Calculated properties

compound  case  method  remark  core-level N 1s binding-energy shift (relative to N bonded to 2 C and Si in gaseous SiH2(NEt2)2) [eV]
α-cristobalite SiO<sub>2</sub>(101) with 4.9 Q³ silanols/nm²  N atom (in a molecule with no bond to the surface; bonded to 2 C and Si; accepting an H bond from O; one of 2 alike) of intact adsorbed SiH2(NEt2)2, 0.61 nm⁻² coverage  PBEsol ΔSCF on r2SCAN+rVV10 geometries  not checked against measurements  0.66